Simulation summary

Calculations on Ge2Si (P3m1) (-2.25% biaxial strain in the (0001) plane) with LDA yield a theoretical E_g of 0.20 eV.